hybrid DFT (HSE06) predicts that CaNaKSiS4 (space group P21212) has a magnetic moment of 0.00 μB/atom.
r2SCAN+rVV10 predicts that Be3ZnSe4 (space group Pmn21) has a magnetic moment of 0.00 μB/atom.
r2SCAN+rVV10 gives Mg5Bi4Y15AsSe15 (space group R-3m) a magnetic moment of 0.00 μB/atom.
r2SCAN+rVV10 gives InBiO3 (space group R3c) a magnetic moment of 0.00 μB/atom.
DFT (r2SCAN) predicts that Fe2ZnAl3 (space group C2) has a magnetic moment of 0.00 μB/atom.
DFT (r2SCAN) predicts that CaSi7As2 (space group Amm2) has a magnetic moment of 0.00 μB/atom.
hybrid DFT (HSE06) gives MgK2GeO4 (space group Pca21) a magnetic moment of 0.00 μB/atom.
PBE0 predicts that BaSiO2CN2 (space group Cm) has a magnetic moment of 0.00 μB/atom.
DFT (r2SCAN) gives Na9Be3B11O24 (space group R3) a magnetic moment of 0.00 μB/atom.
r2SCAN+rVV10 gives Mg8Tl2Te9 (space group Pm-3m) a magnetic moment of 0.00 μB/atom.
r2SCAN+U gives TiW3O8 (space group P63mc) a magnetic moment of 0.00 μB/atom.
r2SCAN+rVV10 predicts that As2S3 (space group R-3m) has a magnetic moment of 0.00 μB/atom.
DFT (r2SCAN) gives fluorite-type BaBr2 a magnetic moment of 0.00 μB/atom.
hybrid DFT (HSE06) gives Be4ZnTe4S (space group R3m) a magnetic moment of 0.00 μB/atom.
vdW-DF-cx predicts that MoGa2S2 (space group P63/mmc) has a magnetic moment of 0.00 μB/atom.
DFT (r2SCAN) gives Be4Cu3Ni (space group Im-3m) a magnetic moment of 0.00 μB/atom.
DFT (r2SCAN) gives Ir16Y4Ca3Li (space group P-43m) a magnetic moment of 0.00 μB/atom.
DFT (r2SCAN) predicts that alumotantite (TaAlO4) has a magnetic moment of 0.00 μB/atom.
DFT (r2SCAN) gives Al4Ga2S9 (space group Cmc21) a magnetic moment of 0.00 μB/atom.
DFT (r2SCAN) gives MgCa2Ge2 (space group P4/mbm) a magnetic moment of 0.08 μB/atom.
r2SCAN+rVV10 predicts that Mg5SiSb2 (space group R-3m) has a magnetic moment of 0.00 μB/atom.
r2SCAN+rVV10 gives BeGeB22As24 (space group P-42m) a magnetic moment of 0.00 μB/atom.
r2SCANh gives In3AgLa6Te2Se12 (space group P3) a magnetic moment of 0.00 μB/atom.
DFT (r2SCAN) predicts that InGaF6 (space group Pbcn) has a magnetic moment of 0.00 μB/atom.
r2SCAN+rVV10 gives RbGeI3 (space group Pna21) a magnetic moment of 0.00 μB/atom.
r2SCAN+rVV10 predicts that 1T-ZrSe2 has a magnetic moment of 0.00 μB/atom.
r2SCAN+rVV10 predicts that In2Mg (space group P4/nmm) has a magnetic moment of 0.00 μB/atom.
DFT (r2SCAN) gives W2HfN4 (space group Pnnm) a magnetic moment of 0.00 μB/atom.
DFT (r2SCAN) gives InSbO4 (space group P21/c) a magnetic moment of 0.00 μB/atom.
DFT (r2SCAN) predicts that Cu10Zr7 (space group Cmce) has a magnetic moment of 0.07 μB/atom.
DFT (r2SCAN) gives Os7V2C (space group P-6m2) (remark: the magnetic order is undecided) a magnetic moment of 0.00 μB/atom.
DFT (r2SCAN) predicts that Ru2PaY2 (space group C2/c) has a magnetic moment of 0.00 μB/atom.